First-principles data

Compound; Space group; Case; Theory; Mean outward shift of the defect site's first shell of neighbours [Å]; Largest shift of a host atom [Å]
BaSr₇Ti₈O₂₄; No. 221; neutral Sr-site vacancy (V_Sr) (site 3 of 3), supercell of 40 atoms; r²SCAN; 0.075; 0.075